Q: What does HSE give for monoclinic Ti<sub>3</sub>Se<sub>4</sub> (C2/m, No. 12) (pressurized to 6 GPa) (remark: doubtful: a missing or small moment may come from starting with too little spin, or none)?
A: The net moment is 0.00 μB/atom.

Task: estimate the SCAN result for InFeMn₂N (#123) (remark: doubtful: it relaxed to a cell whose proportions differ from the given one's by over 8%).
Answer: net moment 1.78 μB/atom

Task: estimate the GGA-PBEsol result for cubic HfFe<sub>5</sub> (F-43m, No. 216) (ε<sub>biax</sub> = +2% in the (001) plane).
Answer: net moment 1.71 μB/atom

Task: estimate the HSE result for hexagonal La<sub>3</sub>FeGaS<sub>7</sub> (P6<sub>3</sub>, No. 173) (ferromagnetic) (remark: doubtful: a missing or small moment may come from starting with too little spin, or none).
Answer: net moment 0.00 μB/atom

Task: estimate the GGA-PBEsol result for Eu2PBr (R-3m).
Answer: net moment 3.47 μB/atom

Q: What does HSE give for cubic LiErNiSn (F-43m, No. 216)?
A: The net moment is 0.75 μB/atom.

Q: What does PBEsol+SOC give for Cr5Ru3 (Cmmm)?
A: The net moment is 0.01 μB/atom.

Q: What does r²SCAN give for trigonal TiMnCrO<sub>6</sub> (P312, No. 149) (shear strain of +1.2% between the [0001] and [1-100] directions) (remark: not the ground state)?
A: The net moment is 0.56 μB/atom.

Task: estimate the WC result for orthorhombic RuRhCo<sub>6</sub> (Pmm2, No. 25) (ε<sub>biax</sub> = +2% in the (001) plane).
Answer: net moment 1.16 μB/atom

Q: What does LDA give for tetragonal CoPd<sub>4</sub>Zn (P4/mmm, No. 123) (pressurized to 6 GPa)?
A: The net moment is 0.44 μB/atom.

Q: What does GGA-PBEsol give for tetragonal FeCo<sub>5</sub>Al<sub>4</sub> (P4/mmm, No. 123) (pressurized to 15 GPa)?
A: The net moment is 0.49 μB/atom.

Q: What does GGA-PBEsol give for orthorhombic CoNiZrSi<sub>2</sub> (F222, No. 22) (constrained to the CoPdZrSi<sub>2</sub> lattice)?
A: The net moment is 0.03 μB/atom.

Task: estimate the GGA-PBEsol result for monoclinic Co<sub>2</sub>Fe<sub>5</sub>Ni<sub>5</sub> (C2/m, No. 12).
Answer: net moment 1.60 μB/atom

Task: estimate the r2SCAN+rVV10 result for rhombohedral Mn<sub>2</sub>Cl<sub>2</sub>BrI (R3m, No. 160) (uniaxial strain ε = +1% along [0001]).
Answer: net moment 1.67 μB/atom

Q: What does r²SCAN give for monoclinic MnRu<sub>2</sub>Co<sub>3</sub> (C2/m, No. 12)?
A: The net moment is 1.76 μB/atom.

Task: estimate the HSE result for trigonal MgMoF<sub>6</sub> (P-31c, No. 163) (under biaxial strain of +1.6% in the (0001) plane, other dimensions fixed).
Answer: net moment 0.25 μB/atom